RbNa2VO4 in I-42m | r²SCAN | nearest neighbours (V–O): 1.72 Å | nearest neighbours (Na–O): 2.32 Å | nearest neighbours (Rb–O): 2.87 Å
BaSr4Al9 in R-3m, rhombohedral | r²SCAN | wavelength (dip in reflectance): 690 nm | reflectance (dip in reflectance): 53 %
Ag3MnCl8 in C2/m, monoclinic | r2SCAN+U+rVV10 | mean Bader charge (Ag): 0.83 e | mean Bader charge (Mn): 1.46 e | mean Bader charge (Cl): -0.49 e
BaAg6Se4 in I4/mmm | r²SCAN | shear modulus: 14.6 GPa | Young's modulus: 40.4 GPa | Poisson ratio: 0.38 | density: 7.14 g/cm³ | hydrostatic bulk modulus: 56.7 GPa | universal anisotropy index: 0.09
La2Zn2InGa in P3m1, trigonal | r²SCAN (remark: metallic, and in good metals electrons carry most of the heat) | bulk over shear modulus: 1.51 | longitudinal sound speed: 4.18 km/s | transverse sound speed: 2.48 km/s | mean sound speed: 2.75 km/s | Debye temperature: 282 K | minimum lattice thermal conductivity: 0.60 W/(m K)
Ca2LaAgSe4 in P2/m, monoclinic | r2SCAN+rVV10 | distance to the next valence band: 0.05 eV
C9H13Cl2CoNS2 in P-1, triclinic | r2SCAN+rVV10 | energy above hull: 144 meV/atom | cohesive energy: 4.43 eV/atom | density: 1.81 g/cm³
orthorhombic CsClO4 | r2SCAN shifted to the HSE06 gap | refractive index at long wavelengths: 1.54 | electronic permittivity: 2.38 | refractive index at 589 nm: 1.55 | birefringence at long wavelengths: 0.007 | birefringence at 589 nm: 0.007 | Abbe number: 76 [lab value: refractive index 1.48 (at 589 nm)]
Ti45Se16 in C2/m, monoclinic | r²SCAN | mean Bader basin volume (Ti): 14.3 Å³ | mean Bader basin volume (Se): 22.5 Å³
Mg4Au3As in R-3m, rhombohedral | r²SCAN | states at the Fermi level: 0.28 per eV per atom
Ca2Ga2Sn in Cmmm | r²SCAN | elastic constant (C44): 35.0 GPa | elastic constant (C55): 41.1 GPa | elastic constant (C66): 35.3 GPa
W(PO4)2 in P-3m1 | HSE06 | calculated least direct gap: 3.11 eV | calculated band gap with spin-orbit coupling: 3.02 eV | calculated least direct gap with spin-orbit coupling: 3.02 eV
Gd3MgAlS7 in P63, hexagonal | r²SCAN | mean Bader basin volume (Gd): 16.8 Å³ | mean Bader basin volume (Mg): 5.3 Å³ | mean Bader basin volume (Al): 5.0 Å³ | mean Bader basin volume (S): 27.9 Å³
La3Pd8Ga3 in C2/m | r²SCAN | absorption of a small sphere in water (400 to 700 nm): 18 μm²/μm³ | absorption of a small sphere in water (700 to 1350 nm): 5.4 μm²/μm³
CoMnV4O12 in P1, triclinic | r2SCAN+U | elastic constant (C45): -2.3 GPa | elastic constant (C46): -3.2 GPa | elastic constant (C56): 0.6 GPa
TaVRu in I4mm | r²SCAN | colour CIELAB (L*): 81 | colour CIELAB (a*): -1 | colour CIELAB (b*): -1 | colour CIELAB (C*): 2
SrLa5Zn6 in Cmmm, orthorhombic | r²SCAN | volume: 26.8 Å³ per atom
CaBeO2 in P3121, trigonal | r²SCAN | formation energy: -3.06 eV per atom
Zr2TiO6 in P42/mnm, tetragonal | r²SCAN | hole mass (in the ab plane): 1.9 m_e | hole mass (along c): 2.2 m_e
Mg3IrAg2In3 in P-62m, hexagonal | r²SCAN | mean Bader basin volume (Mg): 6.3 Å³ | mean Bader basin volume (Ir): 32.1 Å³ | mean Bader basin volume (Ag): 24.8 Å³ | mean Bader basin volume (In): 24.5 Å³
Tl2CrNpO8 in Cmmm, orthorhombic | r²SCAN | sizes of spin moments (with spin-orbit coupling, Cr): 1.65 μB | sizes of spin moments (with spin-orbit coupling, Np): 0.99 μB
AgIn2Sn in P-3m1, trigonal | r²SCAN | states at the Fermi level per eV per atom of its element (Ag 4d): 0.067 | states at the Fermi level per eV per atom of its element (In 5s): 0.13 | states at the Fermi level per eV per atom of its element (In 5p): 0.37 | states at the Fermi level per eV per atom of its element (Sn 5s): 0.086 | states at the Fermi level per eV per atom of its element (Sn 5p): 0.44
CuPt2F12 in P-1, triclinic | r2SCAN+U+rVV10 | mean Bader basin volume (Cu): 8.4 Å³ | mean Bader basin volume (Pt): 11.2 Å³ | mean Bader basin volume (F): 12.7 Å³
Cd4GeS6 in Cc | r²SCAN | electrons per atom (filled shells, Cd 4d): 10 | band centre from the valence band top (filled shells, Cd 4d): -7.53 eV | electrons per atom (filled shells, Ge 4s): 1.2 | band centre from the valence band top (filled shells, Ge 4s): -10.00 eV | electrons per atom (filled shells, Ge 4p): 2.2 | electrons per atom (filled shells, S 3p): 5.0
ordered Zr0.5Ti0.5Pt3 in P4/mmm, tetragonal | r²SCAN | field gradient Vzz (Zr): 0.34 ×10²¹ V/m² | field gradient's asymmetry (Zr): 0.00 | quadrupole coupling size (Zr): 1.45 MHz | highest NQR line (Zr): 0.435 MHz | field gradient Vzz (Ti): -0.19 ×10²¹ V/m² | field gradient's asymmetry (Ti): 0.00
CaRh2TeO6 in R3, rhombohedral | HSE06 | calculated band gap: 1.97 eV
La12Ni6Ag in Im-3 | r²SCAN | absorption of a small sphere in water (400 to 700 nm): 19 μm²/μm³ | absorption of a small sphere in water (700 to 1350 nm): 4.4 μm²/μm³
Ca2Pt4InSb3 in P-4m2, tetragonal, 121Sb Mössbauer parameters | r²SCAN | mean isomer shift against InSb: 1.68 mm/s
RbLiSnO2 in C2/m, monoclinic | r2SCAN+rVV10 | formation energy: -1.69 eV per atom
CaCrCoP2 in I-4m2, tetragonal | r²SCAN | nearest neighbours (Co–P): 2.27 Å | nearest neighbours (Cr–P): 2.27 Å | nearest neighbours (Ca–P): 3.10 Å
CdCoF6 in R-3, rhombohedral | r2SCAN+U | mean Bader basin volume (Cd): 14.2 Å³ | mean Bader basin volume (Co): 6.1 Å³ | mean Bader basin volume (F): 13.3 Å³
La2YPdPt2Sn3 in Amm2, orthorhombic | r²SCAN | bulk modulus: 100 GPa